Calculated properties

1. monoclinic Mn2Cs3Cl9 (Cm): r²SCAN+U+rVV10 mass density 3.45 g/cm3, energy relative to competing phases 17 meV per atom
2. tetragonal Pd4Cr2Ge (I4/mmm): DFT-PBE mass density 9.13 g/cm3, energy relative to competing phases 80 meV per atom, cohesive energy 4.02 eV atom⁻¹, Fermi-level density of states 0.40 per eV per atom
3. orthorhombic NiCo2Sc3C3 (Cccm), NM calculation: DFT-r2SCAN mass density 5.00 g/cm3, cohesive energy 5.83 eV atom⁻¹, Fermi-level density of states 0.64 per eV per atom
4. trigonal platinum dioxide (P-3m1), NM calculation: DFT-PBE mass density 8.53 g/cm3, cohesive energy 4.41 eV atom⁻¹ [observed: PtO2 (phase not stated): density = 10.2 g/cm³ (298 K)]
5. NaMnSn2S6 (P312): DFT-PBE mass density 3.49 g/cm3, energy relative to competing phases -9 meV per atom, cohesive energy 3.57 eV atom⁻¹, Fermi-level density of states 0.15 per eV per atom
6. hexagonal Zn3Rh2Ca (P6/mmm): DFT-r2SCAN mass density 7.26 g/cm3, cohesive energy 3.39 eV atom⁻¹, Fermi-level density of states 0.34 per eV per atom
7. tetragonal Cu8K2S7 (I-4m2): DFT-r2SCAN mass density 4.44 g/cm3, energy relative to competing phases -1 meV per atom, cohesive energy 3.67 eV atom⁻¹, Fermi-level density of states 0.62 per eV per atom
8. CeTi4Ru5 (P4/m): DFT-r2SCAN mass density 8.96 g/cm3, energy relative to competing phases 148 meV per atom, cohesive energy 6.04 eV atom⁻¹, Fermi-level density of states 0.52 per eV per atom